DFT results

Within HSE06 on r2SCAN geometries, a Ga atom (neighbours O at 1.82, 1.87 and 1.89 Å; H at 1.58 Å; nearest metal Zn at 2.86 Å; 1.58 Å from the defect) at an O vacancy with one H 2.0 Å away (charge 0; as H on metal; the missing O was bonded to 2 Ga and 1 Zn; the metals nearest to the vacant site are Ga at 1.6 Å, Zn at 2.1 Å, Ga at 2.3 Å, Ga at 3.1 Å and Zn at 3.1 Å) in amorphous phase of In-Ga-Zn-O with 1:2:1 cation stoichiometry (remark: not checked against measurements; a learned potential made the glass; this method's Ga and In couplings were 30 to 70% too small in two measured radicals; the isotropic part lacks core polarization; this form is never the stable one in HSE06) is found to have a ⁶⁹Ga isotropic HFC constant of 49.4 MHz, a gallium-69 principal hyperfine value of least magnitude of 43.7 MHz, an intermediate-magnitude principal value of the ⁶⁹Ga hyperfine tensor of 44.2 MHz and a largest-magnitude principal value of the ⁶⁹Ga hyperfine tensor of 60.4 MHz.
Within HSE06 on r2SCAN geometries, a Ga atom (neighbours O at 1.86, 1.91 and 1.92 Å; nearest metal Ga at 2.92 Å; 2.04 Å from the defect) with the most spin in its sphere at an O vacancy holding one H (charge 0; as H on metal; the missing O was bonded to 2 Ga and 1 Zn; nearest metals Ga at 1.8 Å, Ga at 2.0 Å, Zn at 2.4 Å, Ga at 3.6 Å and Ga at 3.6 Å) in amorphous GaZnO_x (Ga/Zn = 2/1) (remark: not checked against measurements; a learned potential made the glass; it may ionize in a larger cell; this method's Ga and In couplings were 30 to 70% too small in two measured radicals; the isotropic part lacks core polarization; this form is never the stable one in HSE06) is found to have a ⁶⁹Ga isotropic HFC constant of 4179 MHz, a gallium-69 principal hyperfine value of least magnitude of 4107 MHz, an intermediate-magnitude principal value of the ⁶⁹Ga hyperfine tensor of 4109 MHz and a largest-magnitude principal value of the ⁶⁹Ga hyperfine tensor of 4321 MHz.
A Ga atom (neighbours O at 1.80, 1.81, 1.87 and 1.94 Å; nearest metal Zn at 3.11 Å; 3.86 Å from the defect) at an O vacancy holding one H (charge 0; as H on metal; the missing O was bonded to 2 Ga and 2 Zn; nearest metals Ga at 1.7 Å, Ga at 1.9 Å, Zn at 2.2 Å, Zn at 2.4 Å and Zn at 3.5 Å) in amorphous GaZnO_x (Ga/Zn = 1/1) was studied in HSE06 on r2SCAN geometries (remark: not checked against measurements; a learned potential made the glass; this method's Ga and In couplings were 30 to 70% too small in two measured radicals; the isotropic part lacks core polarization; this form is never the stable one in HSE06), where its ⁶⁹Ga isotropic HFC constant equals 57.2 MHz, its gallium-69 principal hyperfine value of least magnitude equals 54.4 MHz, its intermediate-magnitude principal value of the ⁶⁹Ga hyperfine tensor equals 54.6 MHz and its largest-magnitude principal value of the ⁶⁹Ga hyperfine tensor equals 62.6 MHz.
A Ga atom (neighbours O at 1.85, 1.86, 1.87 and 2.06 Å; H at 1.89 Å; nearest metal Ga at 2.81 Å; 1.45 Å from the defect) at an O vacancy holding one H (charge 0; as H on metal; the missing O was bonded to 1 In and 3 Ga; nearest metals Ga at 1.4 Å, Ga at 2.2 Å, In at 2.3 Å, Ga at 2.7 Å and Ga at 3.3 Å) in amorphous InGaO_x (In/Ga = 1/2) was studied in HSE06 on r2SCAN geometries (remark: not checked against measurements; a learned potential made the glass; it may ionize in a larger cell; this method's Ga and In couplings were 30 to 70% too small in two measured radicals; the isotropic part lacks core polarization; this form is never the stable one in HSE06), where its ⁶⁹Ga isotropic HFC constant equals 225 MHz, its gallium-69 principal hyperfine value of least magnitude equals 208 MHz, its intermediate-magnitude principal value of the ⁶⁹Ga hyperfine tensor equals 209 MHz and its largest-magnitude principal value of the ⁶⁹Ga hyperfine tensor equals 258 MHz.
Within LAK on r2SCAN geometries, the metal with the most spin at an O vacancy holding one H (charge 0; with one electron trapped on metals) in amorphous Ga2O3 (remark: not checked against measurements; a learned potential made the glass; the isotropic part lacks core polarization; such forms are almost never the stable ones; some sites may ionize in a larger cell) is found to have an isotropic ⁶⁹Ga hyperfine coupling (mean over the 8 sites where it's bonded to 4 O) of 2761 MHz.
A Ga atom (neighbours O at 1.86, 1.93, 1.94, 2.04 and 2.26 Å; H at 1.85 Å; nearest metal Zn at 2.84 Å; 1.85 Å from the defect) at an O vacancy holding one H (charge 0; as H on metal; the missing O was bonded to 2 Ga; nearest metals Ga at 1.7 Å, Ga at 2.1 Å, Ga at 2.7 Å, Zn at 2.8 Å and Zn at 3.1 Å) in amorphous phase of In-Ga-Zn-O with 1:4:1 cation stoichiometry was studied in r2SCAN (remark: not checked against measurements; a learned potential made the glass; it may ionize in a larger cell; this method's Ga and In couplings were 30 to 70% too small in two measured radicals; the isotropic part lacks core polarization; this form is never the stable one in HSE06), where its ⁶⁹Ga isotropic HFC constant equals 305 MHz, its gallium-69 principal hyperfine value of least magnitude equals 287 MHz, its intermediate-magnitude principal value of the ⁶⁹Ga hyperfine tensor equals 290 MHz and its largest-magnitude principal value of the ⁶⁹Ga hyperfine tensor equals 337 MHz.
A Ga atom (neighbours O at 1.80, 1.89 and 1.89 Å; nearest metal In at 2.85 Å; 2.37 Å from the defect) with the most spin in its sphere at an O vacancy holding one H (charge 0; as H on metal; the missing O was bonded to 2 In, 1 Ga and 1 Zn; nearest metals In at 2.0 Å, Zn at 2.2 Å, Ga at 2.4 Å, In at 2.9 Å and Ga at 3.5 Å) in amorphous In-Ga-Zn oxide (In:Ga:Zn = 2:3:1) was studied in LAK on r2SCAN geometries (remark: not checked against measurements; a learned potential made the glass; it may ionize in a larger cell; the isotropic part lacks core polarization; this form is never the stable one in HSE06), where its ⁶⁹Ga isotropic HFC constant equals 1624 MHz, its gallium-69 principal hyperfine value of least magnitude equals 1548 MHz, its intermediate-magnitude principal value of the ⁶⁹Ga hyperfine tensor equals 1551 MHz and its largest-magnitude principal value of the ⁶⁹Ga hyperfine tensor equals 1774 MHz.
A Ga atom (neighbours O at 1.81, 1.84, 1.87 and 1.87 Å; nearest metal Zn at 2.84 Å; 4.39 Å from the defect) at an O vacancy holding one H (charge 0; as H on metal; the missing O was bonded to 1 In, 1 Ga and 1 Zn; nearest metals Ga at 2.1 Å, Zn at 2.2 Å, In at 2.2 Å, Zn at 3.3 Å and Zn at 3.5 Å) in amorphous phase of In-Ga-Zn-O with 1:3:6 cation stoichiometry was studied in HSE06 on r2SCAN geometries (remark: not checked against measurements; a learned potential made the glass; it may ionize in a larger cell; this method's Ga and In couplings were 30 to 70% too small in two measured radicals; the isotropic part lacks core polarization; this form is never the stable one in HSE06), where its ⁶⁹Ga isotropic HFC constant equals 69.2 MHz, its gallium-69 principal hyperfine value of least magnitude equals 66.5 MHz, its intermediate-magnitude principal value of the ⁶⁹Ga hyperfine tensor equals 66.8 MHz and its largest-magnitude principal value of the ⁶⁹Ga hyperfine tensor equals 74.4 MHz.
A Ga atom (neighbours O at 1.81, 1.88, 1.90 and 2.16 Å; nearest metal Zn at 2.98 Å; 2.13 Å from the defect) at an O vacancy with one H 3.5 Å away (charge 0; as H on metal; the missing O was bonded to 1 In, 1 Ga and 2 Zn; the metals nearest to the vacant site are Zn at 1.6 Å, Ga at 2.1 Å, Zn at 2.2 Å, Zn at 2.2 Å and Zn at 3.6 Å) in InGaZnO4 with an amorphous structure was studied in HSE06 on r2SCAN geometries (remark: not checked against measurements; a learned potential made the glass; this method's Ga and In couplings were 30 to 70% too small in two measured radicals; the isotropic part lacks core polarization; this form is never the stable one in HSE06), where its ⁶⁹Ga isotropic HFC constant equals 212 MHz, its gallium-69 principal hyperfine value of least magnitude equals 176 MHz, its intermediate-magnitude principal value of the ⁶⁹Ga hyperfine tensor equals 179 MHz and its largest-magnitude principal value of the ⁶⁹Ga hyperfine tensor equals 281 MHz.
Within HSE06 on r2SCAN geometries, a Ga atom (neighbours O at 1.85, 1.87 and 1.89 Å; nearest metal Zn at 2.87 Å; 1.76 Å from the defect) with the most spin in its sphere at an O vacancy with one H 2.5 Å away (charge 0; as H on metal; the missing O was bonded to 1 In, 1 Ga and 2 Zn; the metals nearest to the vacant site are Ga at 1.8 Å, Zn at 2.1 Å, In at 2.4 Å, Zn at 2.5 Å and Ga at 3.3 Å) in amorphous phase of In-Ga-Zn-O with 1:1:4 cation stoichiometry (remark: not checked against measurements; a learned potential made the glass; this method's Ga and In couplings were 30 to 70% too small in two measured radicals; the isotropic part lacks core polarization; this form is never the stable one in HSE06) is found to have a ⁶⁹Ga isotropic HFC constant of 1793 MHz, a gallium-69 principal hyperfine value of least magnitude of 1720 MHz, an intermediate-magnitude principal value of the ⁶⁹Ga hyperfine tensor of 1721 MHz and a largest-magnitude principal value of the ⁶⁹Ga hyperfine tensor of 1939 MHz.
A Ga atom (neighbours O at 1.89, 1.92, 1.97, 1.99 and 2.25 Å; nearest metal Ga at 2.76 Å; 1.4 Å from the defect) at an O vacancy with one H 3.3 Å away (charge 0; as H on metal; the missing O was bonded to 3 Ga; the metals nearest to the vacant site are Ga at 1.4 Å, Ga at 1.8 Å, Ga at 2.2 Å, Ga at 3.2 Å and Ga at 3.6 Å) in amorphous InGaO_x (In/Ga = 1/5) was studied in LAK on r2SCAN geometries (remark: not checked against measurements; a learned potential made the glass; the isotropic part lacks core polarization; this form is never the stable one in HSE06), where its ⁶⁹Ga isotropic HFC constant equals 398 MHz, its gallium-69 principal hyperfine value of least magnitude equals 363 MHz, its intermediate-magnitude principal value of the ⁶⁹Ga hyperfine tensor equals 367 MHz and its largest-magnitude principal value of the ⁶⁹Ga hyperfine tensor equals 464 MHz.